DFT results

t-HfO2 (101) slab in vacuum (P42/nmc, 6 cation layers), indexed in a 3.6 × 3.6 × 5.2 Å basis, double-sided H2O adsorption, 2 per side per 45 Å² cell by PBEsol on r2SCAN+rVV10 geometries (remark: not checked against measurements; it may have no barrier to the lower form; only metastable) → relative energy ΔE taking the bulk m-phase (P21/c) and isolated H2O at 0 K as zero 178.5 meV per cation
substrate-free Hf0.5Zr0.5O2 film 8 cation layers thick, cut parallel to the (011) plane of the non-polar Pbcn crystal, indices defined for lattice constants 4.9, 5.7, 5.2 Å, hafnium and zirconium occupying alternate planes, double-sided adsorption with 3 H2O per side in a 38 Å² cell by r2SCAN on r2SCAN+rVV10 geometries (remark: not checked against measurements) → relative energy ΔE taking the bulk m-phase (P21/c) and isolated H2O at 0 K as zero 59.5 meV per cation, parent-crystal ΔE vs. bulk monoclinic (P21/c) 107.4 meV per cation
Pca2_1 ZrO2 (101) slab in vacuum (6 cation layers), polar along c, each face carrying 3 H2O per 37 Å² cell, with 1 H⁺ fewer on the positive face and 1 more on the negative face by r2SCAN on r2SCAN+rVV10 geometries (remark: not checked against measurements) → relative energy ΔE taking the bulk m-phase (P21/c) and isolated H2O at 0 K as zero -8.7 meV per cation